Computed values

Task: estimate the r²SCAN result for C on O's site next to Ti on Hf's site in HfO2 (Pca21) (charge -2, at a 4-fold site of O, C1 symmetry, atom: the defect's C, with 1 Ti, 3 Hf and 4 O as neighbours).
Answer: largest eigenvalue of the on-site force-constant matrix (all other atoms held fixed) 30.4 eV/Å², self-force constant along the middle principal axis with the rest of the lattice frozen 18.9 eV/Å² and on-site force constant along the softest direction (all other atoms fixed) 15.9 eV/Å²

Task: estimate the r²SCAN result for C on O's site next to interstitial F in alpha-quartz SiO2 (P3221) (charge +1, C1 symmetry, atom: the defect's C, with 1 F and 2 Si as neighbours).
Answer: largest eigenvalue of the on-site force-constant matrix (all other atoms held fixed) 51.5 eV/Å², self-force constant along the middle principal axis with the rest of the lattice frozen 34.3 eV/Å² and on-site force constant along the softest direction (all other atoms fixed) 11.0 eV/Å²

Q: What does r²SCAN give for interstitial H in 4H-SiC (P63mc) (4H polytype, charge +1, Cs symmetry, atom: the defect's H, with 1 C as neighbours)?
A: The largest eigenvalue of the on-site force-constant matrix (all other atoms held fixed) is 26.3 eV/Å², the self-force constant along the middle principal axis with the rest of the lattice frozen is 2.65 eV/Å², the on-site force constant along the softest direction (all other atoms fixed) is 1.64 eV/Å² and the ΔZPE (H − D, harmonic approximation) is 72 meV.

Q: What does r²SCAN give for C on Si's site next to Pt on Si's site in diamond cubic Si (Fd-3m) (charge -1, Cs but nearly C3v symmetry, atom: the defect's C, with 3 Si and 1 Pt as neighbours)?
A: The largest eigenvalue of the on-site force-constant matrix (all other atoms held fixed) is 16.3 eV/Å², the self-force constant along the middle principal axis with the rest of the lattice frozen is 16.1 eV/Å² and the on-site force constant along the softest direction (all other atoms fixed) is 10.2 eV/Å².

Q: What does r²SCAN give for a vacancy of Si next to interstitial O in β-Si3N4 (P63/m) (charge +3, C1 symmetry, atom: the defect's O, with 2 N as neighbours)?
A: The largest eigenvalue of the on-site force-constant matrix (all other atoms held fixed) is 29.3 eV/Å², the self-force constant along the middle principal axis with the rest of the lattice frozen is 24.3 eV/Å² and the on-site force constant along the softest direction (all other atoms fixed) is 7.18 eV/Å².

Q: What does r²SCAN give for a defect pair of substitutional carbon on the aluminum site and substitutional nitrogen on the oxygen site (CAl–NO) in alpha-Al2O3 (No. 167) (charge -2, C1 symmetry, atom: the defect's C, with 1 N as neighbours)?
A: The largest eigenvalue of the on-site force-constant matrix (all other atoms held fixed) is 72.7 eV/Å², the self-force constant along the middle principal axis with the rest of the lattice frozen is 12.5 eV/Å² and the on-site force constant along the softest direction (all other atoms fixed) is 9.12 eV/Å².